Task: estimate the rev-vdW-DF2 result for C in place of one Rh atom 5.2 Å below the Rh(110) surface (C relaxes off the site) (remark: this method missed its lab check on pure metals).
Answer: energy cost of replacing one rhodium atom by carbon, relative to gaseous CH4 less 2 H2 and to solid rhodium 3.36 eV

Q: What does RPBE on rescaled rev-vdW-DF2 geometries give for substitutional Mo at the Co site 0.9 Å below the Co/Si-terminated CoSi(100) surface (remark: the same calculation in rev-vdW-DF2 missed its lab check on pure metals; the clean slab may be magnetic)?
A: The energy to replace one cobalt atom with molybdenum, using solid molybdenum and ferromagnetic solid cobalt as reservoirs is 0.97 eV.

Task: estimate the BEEF-vdW on rescaled rev-vdW-DF2 geometries result for a single P dopant replacing a host atom 0.7 Å under the Mo(111) surface (remark: the same calculation in rev-vdW-DF2 missed its lab check on pure metals).
Answer: substitution energy of P for Mo (P referenced to gas-phase PH3 minus 3/2 H2, Mo to solid Mo) -1.58 eV and ΔE_seg (this site minus the equivalent site at 5.2 Å depth) -1.78 eV

Q: What does RPBE on r²SCAN geometries give for aluminum in place of an tungsten atom in amorphous Ni55W45 (mean over sites) (remark: not checked against measurements; a learned potential made the glass; only 1 site gave a value)?
A: The substitutional formation energy referenced to bulk Al and bulk W is -0.54 eV.